Computed values

Q: What does LAK on r²SCAN geometries give for an H atom (neighbours Ga at 1.83 Å (which has 5 O), In at 1.88 Å (4 O); nearest O at 2.54 and 2.57 Å) at interstitial H (charge -1; as H on metal; nearest metals Ga at 1.8 Å, In at 1.9 Å, Ga at 2.7 Å, Zn at 3.0 Å and In at 3.1 Å) in InGaZnO₄ (amorphous) (remark: such values missed their lab check, which had only other elements; a learned potential made the glass; usually not the lowest form at this charge)?
A: The electric quadrupole coupling constant C_Q of the ²H nucleus is 0.057 MHz and the EFG asymmetry parameter η is 0.29.

Q: What does DFT-r2SCAN give for vacancy-mediated migration of copper in zirconium nitride in Fm3̄m (Zr sublattice, paired with V_Zr, rich limits at the elemental references or the onset of spontaneous vacancy formation, other compounds not considered) (remark: this method missed its lab check; diffusion in real samples may be far faster)?
A: The Q with thermal equilibrium vacancies (Zr-rich limit) is 5.09 eV and the Q with thermal equilibrium vacancies (N-rich limit) is 2.88 eV.

Task: estimate the DFT-HSE06 result for substitutional fluorine on the oxygen site in bromellite (beryllium oxide) (chemical potentials referenced to the elemental phases) (remark: not checked against measurements).
Answer: formation energy for E_F in the middle of the band gap 1.51 eV, energetically most favorable charge state, Fermi level halfway between VBM and CBM 1 e, charge-state +1 formation energy (E_F at the VB maximum) -3.27 eV and charge-state -1 formation energy (E_F at the VB maximum) 12.29 eV

Task: estimate the DFT-HSE06 result for defect-free O site near the all-amorphous interface of HfO₂ on InGa₃Zn₂O₈ (2.0 Å into the amorphous HfO2 from interface 2, total charge +1, reaction: O-H → H on another O, sought towards the channel's middle) (remark: one path at one site in one model; not checked against measurements).
Answer: barrier for the forward reaction 1.02 eV, reverse barrier 0.53 eV and total-energy change from initial to final state 0.49 eV

Q: What does r²SCAN+rVV10 give for a gain peak (mostly the symmetric C-H stretch of CH3 bonded to Si) in the infrared difference spectrum (after less before, reacting groups only, field normal to the surface, 20 cm-1 line width) of the step O-H* + SiMe3(NMe2) → O-SiMe3* + HNMe2 on a-Al₂O₃ (7.2 OH/nm²) (1.1 nm² surface cell) (remark: not checked against measurements; one small patch, and a learned potential made the glass; the product may have lower forms)?
A: The per-cell gain in infrared absorption intensity, given as that of one equally tall line is 6.4 km/mol.

Task: estimate the scalar-relativistic CCSD(T) result for the isolated neutral Sr–Hg diatomic system (energy: CM frame, scattering: classical, potential: repulsive part, state: lowest found) (remark: not checked against measurements).
Answer: momentum-transport cross section for collisions at 100 eV 5.46 Å², momentum-transport cross section for collisions at 300 eV 3.47 Å², momentum-transport cross section for collisions at 1000 eV 1.99 Å² and momentum-transport cross section for collisions at 3000 eV 1.09 Å²

Task: estimate the HSE06 on r²SCAN geometries result for InAs (F-43m) at a substitutional Ge doping level of 6.6×10²⁰ cm⁻³ (In-site dopant fraction x = 3.7%) (periodically repeated neutral impurity, at the pure host's r2SCAN+rVV10 lattice constants, SOC not included) (remark: this method missed its lab check; the sampled k-points may miss some valleys).
Answer: absorption-edge blueshift for the pristine host with as many added electrons and a uniform compensating background 1.487 eV, m*_e,opt of the undoped host at matched carrier density with jellium compensation 0.231 m0 and unscreened plasma frequency of the undoped host with the same number of electrons in a jellium background 1.98 eV

Q: What does r²SCAN+rVV10//rev-vdW-DF2 give for the elementary step AlH₃Br* + ScBr₂* → AlH₂Br* + ScHBr₂* on Al/Sc-terminated Al₃Sc(111) (remark: this method puts whole depositions too far uphill)?
A: The reaction energy with each species adsorbed separately is -0.44 eV.

Task: estimate the transition-state theory on rev-vdW-DF2//r²SCAN+rVV10 result for the reaction [C5H14NSi]* + Hf(OiPr)4 → OiPr* + [C5H14NSi]Hf(OiPr)3* (Hf(OiPr)4 = tetraisopropoxohafnium) at a full inhibitor layer of (dimethylamino)trimethylsilane (bound by SiMe3(NMe2) → SiC5H14N* + ½ H2; 1.9 per nm²) on pristine Ru(0001) (supercell area 1.57 nm², p_gas = 10 Pa) (remark: not checked against measurements; an unconfirmed saddle; the product can fall back, so it assumes a further step that takes 1 s; with estimated vibrations).
Answer: log10 of the net rate per site in s⁻¹ at 150 °C, ignoring competing reactions -23.1, log10 of the net rate per site in s⁻¹ at 250 °C, ignoring competing reactions -21.8 and log10 of the net rate per site in s⁻¹ at 350 °C, ignoring competing reactions -21.0

Q: What does ωB97X-D3(BJ) give for gaseous TaCl4I⁺ (doublet, cation of: tetrachloroiodotantalum)?
A: The stockholder (Hirshfeld) charge on Ta is 0.61 e, the lowest Hirshfeld (stockholder) charge at any one chlorine centre is -0.03 e, the Hirshfeld charge of the most positive chlorine atom is 0.04 e, the stockholder (Hirshfeld) charge on I is 0.36 e, the Hirshfeld ρ_s(Ta) is 0.01 and the lowest Hirshfeld spin population on a single Cl atom is 0.00.

Q: What does LDA on r²SCAN geometries give for slip by 1/3[21̄1̄0] on the (011̄0) plane in vanadium aluminum carbide in P6₃/mmc (glide plane in the 0.83 Å interlayer gap) (remark: not checked against measurements)?
A: The γ_us (normal relaxation only) is 3167 mJ/m².

Task: estimate the DFT-PBEsol result for polar orthorhombic (Pca21) ZrO₂ with Ti on 3.12% of the cation sites (unstressed, one Zr₃₁TiO₆₄ special quasi-random structure, single-domain, long axis labelled 1, positive 3 along the polarization relative to the fluorite parent phase) (remark: not checked against measurements).
Answer: d33 piezoelectric coefficient -2.7 pm/V, d31 piezoelectric coefficient -3.9 pm/V, d32 piezoelectric coefficient -3.3 pm/V, d15 piezoelectric coefficient -4.7 pm/V, d24 piezoelectric coefficient 9.5 pm/V and thin-film piezoelectric coefficient d33,f along c, substrate-clamped -4.88 pm/V

Task: estimate the LAK + Boltzmann transport with a constant relaxation time result for lacunar spinel GaTa₄Se₈ (relaxed using the r2SCAN functional) (remark: the same calculation in r2SCAN missed its lab check on Hall coefficients for a constant mean free path).
Answer: low-field ordinary Hall constant at 295 K (positive if hole-like) -19.9 ×10⁻¹⁰ m³/C

Q: What does r²SCAN ΔSCF on HSE06 geometries give for the mean line of the regular O atoms inside the amorphous SiO2 in a stack of SiO₂/Si₀.₅Ge₀.₅(001) stack (unstrained substrate) (remark: one small model of the interface; the alloy is an ordered stand-in)?
A: The O 1s line position on the binding-energy scale (Si₀.₅Ge₀.₅ VBM at zero, calibrated to one measured line) is 533.07 eV.

Q: What does DFT (LDA) give for HfO₂, polar orthorhombic phase (Pca21) (single-domain (011) epitaxial film at -3% in-plane biaxial strain, 1 ∥ long axis, 3 ∥ polarization defined relative to the fluorite phase) (remark: not checked against measurements)?
A: The elastic tensor component C11 is 497 GPa, the elastic tensor component C22 is 467 GPa, the elastic tensor component C33 is 419 GPa, the elastic tensor component C23 is 165 GPa, the elastic tensor component C13 is 169 GPa and the elastic tensor component C12 is 217 GPa.

Task: estimate the HSE06 on r²SCAN+rVV10 geometries result for Hf₀.₅Zr₀.₅O₂ (polar orthorhombic, No. 29) doped with Ta on 3.12% of cation sites and N on 1.56% of anion sites (stress-free, one SQS (Zr₁₆Hf₁₅TaO₆₃N), homogeneous switching, polar layers become spacers and spacers become polar) (remark: another path to the same state is lower).
Answer: theoretical band gap E_g (at the transition state) 5.3 eV

Q: What does rev-vdW-DF2 give for cyclo[C(CH3)CH2CH2CHCH] adsorbed on Sc/Si-terminated ScSi(010) (axes c < a < b) (remark: the program warned about an electronic state)?
A: The nearest surface Sc distance from adsorbate C is 2.45 angstrom and the longest intra-adsorbate C-C bond length is 1.55 angstrom.

Q: What does PBE0-D3(BJ)/SMD//B3LYP-D4 give for Si–O bond scission in aqueous Si(OH)₃-OSi(OH)₃, a molecular model of SiO₂, by H2O with the aid of H₂SO₄ (associative route in 1 M pre-associated etchant with 3 extra explicit solvent waters, an alternative to the lowest-lying route located) (remark: this method missed its lab check)?
A: The effective activation Gibbs energy at 25 °C (maximum rise above the lowest preceding minimum, reactants included) is 78.8 kJ mol⁻¹.

Task: estimate the PBE0-D3(BJ) result for the gas-phase reaction ZnMe(NEtMe) → ZnMe + NEtMe.
Answer: reactant Zn-N distance to the leaving group 1.811 angstrom, total Wiberg-Mayer bond order to the dissociating ligand 0.47, k_rel (relaxed force constant) of the bond undergoing dissociation 336 N/m, Bader charge of the leaving ligand in the reactant -0.55 e and electronic bond dissociation energy without fragment relaxation 295 kJ mol⁻¹

Q: What does ωB97X-D3(BJ) give for the activated complex through which NbCl₅ and Al(C₂H₅)₃ exchange ligands in the gas phase to form Nb(C₂H₅)Cl₄ and Al(C₂H₅)₂Cl (singlet pathway, elementary step 2 of 2)?
A: The r(Al–Cl) for the bond made in the reaction is 2.18 angstrom and the Al-Cl Mayer bond order (bond formed by the reaction) is 0.82.

Q: What does ωB97X-D3(BJ) give for the reaction of Al(CH₃)₂Cl with SiH₂Cl₂ to form Al(SiHCl₂)(CH₃)Cl and CH₄ in the gas phase?
A: The first reactant's reacting Al–C bond length is 1.94 angstrom, the Al–C Mayer bond order in the first reactant (reacting bond) is 1.10, the Al partial charge in the first reactant (Hirshfeld scheme) is 0.58 e, the H–Si bond length (reacting bond, second reactant) is 1.47 angstrom and the Mayer bond order of the reacting H-Si bond in the second reactant is 0.94.

Task: estimate the transition-state theory on r²SCAN+rVV10 with rev-vdW-DF2's prefactor result for a single Ni adatom on bare Ti-terminated TiN(111) (remark: this method missed its lab check on barriers; the program warned about an electronic state; the slab's magnetism may be an artefact).
Answer: hopping rate per path in the easiest direction at 25 °C 9.5e+09 s⁻¹, hopping rate per path in the easiest direction at 100 °C 2.8e+10 s⁻¹ and hopping rate per path in the easiest direction at 250 °C 9.5e+10 s⁻¹

Task: estimate the ωB97M-V//ωB97X-D3(BJ) result for the gas-phase ion-pair formation e⁻ + InMe2(iPr) → InMe(iPr)⁺ + CH3⁻ + e⁻ (remark: not checked against measurements).
Answer: thermochemical onset at 0 K 8.34 eV

Q: What does DD-PBE0 on HSE06 geometries give for substitutional yttrium on the indium site in c-indium oxide (charge +1, spin 1/2, on the In site with 6 O at a mean 2.19 Å, about C2 symmetry, nucleus: In with 6 O at 2.15 to 2.18 Å, 2.15 Å from the atom with the most spin)?
A: The ¹¹⁵In nuclear quadrupole coupling constant is -79.8 MHz and the atomic spin population (Voronoi partitioning) is -0.012 electrons.